r2SCAN+rVV10 run on TlNiS [P21/c] finished: DOS at E_F with SOC = 0.06 per eV per atom
r²SCAN run on Ca3Cu3Al8 [C2/m] finished: product of resistivity and electron mean free path along the least favourable axis = 25.9 ×10⁻¹⁶ Ω m²
r2SCAN+rVV10 run on TlCuZrTe2S [Cmcm] finished: absorption cross section per unit volume of a small sphere in water from 400 to 700 nm = 10 μm²/μm³, absorption cross section per unit volume of a small sphere in water from 700 to 1350 nm = 2.7 μm²/μm³
r2SCAN+rVV10 run on K6NbP4 [P63mc] finished: magnetic moment = 0.1 μ_B/atom
r2SCAN+U+rVV10 run on CsFeH3CP2O10 [P21/c] finished: convex hull distance ΔE_hull = 13 meV/atom, density ρ = 3.08 g/cc
r2SCAN+rVV10 run on CeNBr [P4/nmm] finished: number of electrons in occupied 5d states per Ce atom = 1.8, cerium 5d band centre (filled states only, valence band top at zero) = -2.70 eV, number of electrons in occupied 4f states per Ce atom = 1.0, cerium 4f band centre (filled states only, valence band top at zero) = -0.87 eV, number of electrons in occupied 2p states per N atom = 3.6, nitrogen 2p band centre (filled states only, valence band top at zero) = -1.46 eV
r2SCAN+rVV10 run on Sb3SeS3 [P-1] finished: ω_p = 2.52 eV, root-mean-square Fermi velocity = 6.51 ×10⁵ m/s, ρλ = 54.0 ×10⁻¹⁶ Ω m², lowest free-carrier plasma energy = 0.77 eV, largest intraband plasma frequency = 4.15 eV, resistivity × MFP along the best axis = 21.5 ×10⁻¹⁶ Ω m²
HSE run on Sr3ScHf2O9 [P-3m1] finished: maximum absolute site-projected moment within O spheres = 0.15 Bohr magnetons
r2SCAN+rVV10 run on C11H11NO4S [P-1] finished: mean atoms-in-molecules (AIM) basin volume for C = 9.8 Å3, mean atoms-in-molecules (AIM) basin volume for H = 6.2 Å3, mean atoms-in-molecules (AIM) basin volume for O = 17.1 Å3, mean atoms-in-molecules (AIM) basin volume for N = 11.6 Å3, mean atoms-in-molecules (AIM) basin volume for S = 5.5 Å3
r2SCAN+U run on Cs3Ca2PuO6 [C2/m] finished: highest spin moment in any atom-centred sphere = 2.84 Bohr magnetons
r2SCAN+rVV10 run on C15H13FN2O3 [P-1] finished: mean atoms-in-molecules (AIM) basin volume for C = 9.5 Å3, mean atoms-in-molecules (AIM) basin volume for H = 5.5 Å3, mean atoms-in-molecules (AIM) basin volume for O = 16.4 Å3, mean atoms-in-molecules (AIM) basin volume for N = 11.8 Å3, mean atoms-in-molecules (AIM) basin volume for F = 16.3 Å3
r²SCAN run on C15 NbCo2 [Fd-3m] finished: bare intraband plasma frequency ħω_p = 3.39 eV, lowest bulk plasmon energy = 17.23 eV, plasmonic figure of merit −ε′/ε″ at 633 nm = 0.05, solar energy absorption of an opaque layer = 35 %, daylight transmittance of a 10 nm film = 18 %, average imaginary part of the interband relative permittivity (800–2500 nm) = 71
r²SCAN run on HfFe4Sn [F-43m] finished: real part of the dielectric function at 633 nm = -1.4, imaginary part of the relative permittivity at 633 nm = 31
r2SCAN+U run on α-quartz-type FePO4 [P3121] finished: Curie-Weiss temperature θ_CW = -80 K; vs measured: Curie-Weiss temperature -60 K (trigonal)
r²SCAN run on PbSn(PO4)2 [P21/c] finished: C11 = 112 GPa, C12 = 29.5 GPa, C13 = 39.5 GPa, C22 = 84.7 GPa, C23 = 61.5 GPa, C33 = 142 GPa
r²SCAN run on HfIr2Au [P4/mmm] finished: position of the reflectivity dip = 660 nm, reflectance at the dip = 50 %
r2SCAN+U run on K4CdPu3O12 [Im-3m] finished: J_s = 0.23 T
r²SCAN run on Zr8O3N [C2/m] finished: shear modulus of elasticity = 99.9 GPa, tensile modulus = 251 GPa, Poisson coefficient = 0.26, density ρ = 6.77 g/cc, inverse volume compressibility = 171 GPa, universal anisotropic index = 0.46
r²SCAN run on CeAuGe [P63mc] finished: shortest Au–Ge bond length = 2.60 Å, shortest Ce–Ge bond length = 3.16 Å
r²SCAN run on Ti3SiC [Pnma] finished: Im ε_inter at ħω = 0.5 eV = 51, Im ε_inter at ħω = 0.75 eV = 34, Im ε_inter at ħω = 1 eV = 24, Im ε_inter at ħω = 1.25 eV = 19, Im ε_inter at ħω = 1.5 eV = 17, Im ε_inter at ħω = 2 eV = 16
r2SCAN+U run on Ti4BCl6 [P-421m] finished: calculated smallest valence-to-conduction band separation at the same k-point = 0.61 eV
r2SCAN+rVV10 run on Rb6KO4 [P63mc] finished: density of states at the Fermi energy = 0.89 per eV per atom
r²SCAN run on SrZn2As2 [Pnma] finished: convex hull distance ΔE_hull = 29 meV/atom, cohesive energy per atom = 2.88 eV atom⁻¹, density ρ = 5.57 g/cc
r²SCAN run on LiAcMn2H8 [R-3] finished: shortest Mn–H bond length = 1.83 Å, shortest Li–H bond length = 1.87 Å, shortest Ac–H bond length = 2.50 Å
r²SCAN run on SrAu5Al [I-4m2] finished: Im ε_inter at ħω = 0.5 eV = 45, Im ε_inter at ħω = 0.75 eV = 44, Im ε_inter at ħω = 1 eV = 52, Im ε_inter at ħω = 1.25 eV = 31, Im ε_inter at ħω = 1.5 eV = 27, Im ε_inter at ħω = 2 eV = 20
r²SCAN run on Y5Pd4Si6 [Immm] finished: lightness in the CIE L*a*b* color space = 74, colour parameter a* = 0.00, CIE 1976 b* coordinate = 0.00, CIELAB chroma = 0.00
r²SCAN run on Y2WO6 [P212121] finished: hole effective mass along the a axis = 10 m0, hole effective mass along [001] = 19 m0, hole effective mass along b = 19 m0
r²SCAN run on La2Pt6P [C2/m] finished: lanthanum electric field gradient (V_zz) = -1.14 ×10²¹ V/m², (V_xx − V_yy)/V_zz at the La site = 0.42, magnitude of the La quadrupole coupling constant = 5.69 MHz, La NQR frequency ν_NQR (highest line) = 1.20 MHz, phosphorus electric field gradient (V_zz) = -1.21 ×10²¹ V/m², (V_xx − V_yy)/V_zz at the P site = 0.82
r²SCAN run on Zr3NbC2N2 [R-3m] finished: density of states at the Fermi energy = 0.30 per eV per atom
r²SCAN run on LaAg2Ga2 [P4/nmm] finished: Im ε_inter at ħω = 0.5 eV = 64, Im ε_inter at ħω = 0.75 eV = 39, Im ε_inter at ħω = 1 eV = 27, Im ε_inter at ħω = 1.25 eV = 23, Im ε_inter at ħω = 1.5 eV = 21, Im ε_inter at ħω = 2 eV = 13
r²SCAN run on LaRhZn11 [C2/m] finished: Im ε_inter at ħω = 3 eV = 14, Im ε_inter at ħω = 5 eV = 6.5
r²SCAN run on TiNiRh4Zn2 [P4/mmm] finished: C11 = 350 GPa, C12 = 118 GPa, C13 = 169 GPa, C33 = 295 GPa, C44 = 115 GPa, C66 = 60.9 GPa